compound & case & functional & remark & result \\
\hline
α-quartz SiO2(0001) with a silanol number of 9.7 OH/nm² (all geminal) & etch step (*O)2SiF2 + CH2F2(g) → (*O)SiF3 + *OCH2F (CH2F2 breaking the Si-O back bond), 1.44 nm² surface cell & HSE06-D3(BJ)//r2SCAN+rVV10 & r2SCAN+rVV10 missed its lab check on barriers; a lower path may exist & activation barrier relative to the adsorbed reactants 3.37 eV; transition state energy ETS referenced to the free reactants 3.05 eV; reverse barrier 1.49 eV \\
clean Si(001)-(2×1) terraces separated by rebonded SB steps & reaction GeH2(g) → GeH2* (addition to dangling bonds; the Ge atom bridges the two sites) at the two atoms of the upper terrace's last dimer (bare Si and bare Si), 4.73 nm² surface cell & r2SCAN+rVV10 & this method missed its lab check on barriers; no saddle was found; the steps were kept buckled, though a level form with spins is lower in some methods & E_act, measured from the start of the reaction coordinate 0.00 eV \\